KScTi$_{2}$O$_{6}$ [P4/mmm] was studied in MACE-MPA-0+D3(BJ) (machine-learned potential), where its shear modulus (VRH average) equals 69.60 GPa, its Hill-averaged Young's modulus equals 185.9 GPa, its C$_{11}$ equals 310.3 GPa, its C$_{12}$ equals 124.5 GPa, its C$_{13}$ equals 103.0 GPa and its C$_{33}$ equals 421.3 GPa.
Within PET-OMat-S (machine-learned potential), SnC$_{3}$ [P$\bar{4}$m2] is found to have a shear modulus (VRH average) of 98.56 GPa, a Hill-averaged Young's modulus of 253.9 GPa, a C$_{11}$ of 301.8 GPa, a C$_{12}$ of 104.2 GPa, a C$_{13}$ of 158.5 GPa and a C$_{33}$ of 385.3 GPa.
Within MACE-MPA-0 (machine-learned potential), PbGe [F$\bar{4}$3m] (on the lattice of SnGe) is found to have a shear modulus (VRH average) of 14.53 GPa, a Hill-averaged Young's modulus of 41.19 GPa, a C$_{11}$ of 93.16 GPa, a C$_{12}$ of 78.78 GPa, a C$_{44}$ of 23.18 GPa and a Poisson's ratio (Voigt–Reuss–Hill average) of 0.418.
Nb$_{7}$MoN$_{8}$ [Pmm2] was studied in PET-OMat-S (machine-learned potential), where its shear modulus (VRH average) equals 176.6 GPa, its Hill-averaged Young's modulus equals 448.8 GPa, its Poisson's ratio (Voigt–Reuss–Hill average) equals 0.271, its aggregate compressional wave velocity V$_{P}$ equals 8.256 km s⁻¹, its shear sound speed (polycrystalline) equals 4.628 km s⁻¹ and its θ$_{D}$^el equals 693.6 K.